Calculated properties

* Ba$_{3}$Cu$_{2}$Si$_{4}$ (C2/m), neutral Si self-interstitial (Si$_{\mathrm{i}}$), cell size N$_{atoms}$ = 27: r2SCAN meta-GGA maximum displacement of a host atom from its unrelaxed position 1.954 Å
* CaBiBS$_{4}$ (C2/m), 2D sheet, 1 monolayer: HISS+SOC effective mass of electrons 0.59 m_e
* zinc-blende CdS, Ge-for-S substitution (Ge$_{\mathrm{S}}$), 1-in-16 replacement: r2SCAN meta-GGA total spin magnetic moment of the cell 1.998 μ_B
* HfPdTe$_{4}$ (P$\bar{3}$m1), I-for-Te substitution (I$_{\mathrm{Te}}$) (next to 3 Pd), 1-in-16 replacement: DFT-LDA DOS within ~0.4 eV of E$_{F}$ 0.496 states/eV per atom